[r²SCAN] Y2ZrCo2 [P4/mbm]: principal EFG component Vzz at the Y site = -5.86 ×10²¹ V/m², EFG asymmetry parameter η at the Y site = 0.68, principal EFG component Vzz at the Zr site = 7.26 ×10²¹ V/m², EFG asymmetry parameter η at the Zr site = 0.00, absolute value of the nuclear quadrupole coupling constant of zirconium = 30.9 MHz, Zr NQR frequency ν_NQR (highest line) = 9.27 MHz
[r²SCAN with spin–orbit coupling] Li₄AlAsO₆ [#5]: valence-band spin splitting Δv = 0.00 meV, magnitude of the conduction-band spin splitting = 0.00 meV
[r²SCAN+U+rVV10] Ag₂CuBr₆ [#14]: nearest-neighbour Cu–Br distance = 2.41 Å, nearest-neighbour Ag–Br distance = 2.55 Å
[r²SCAN+rVV10] Ag₂GaSnTe₄ [#42]: Ag 4d electron count per atom (filled states) = 9.9, DOS-weighted average of E − EF over occupied Ag 4d states = -4.33 eV, Ga 4s electron count per atom (filled states) = 1.2, DOS-weighted average of E − EF over occupied Ga 4s states = -7.63 eV, Ga 4p electron count per atom (filled states) = 1.9, Sn 5s electron count per atom (filled states) = 1.7